Simulation summary

AgNiMg2(110) surface in P4/mmm, #123, 10.8 Å film by mBEEF -> WF 4.07 eV
PdBaAs(11-20) surface in P-6m2, #187, 6.5 Å film by HSE06 -> WF 2.91 eV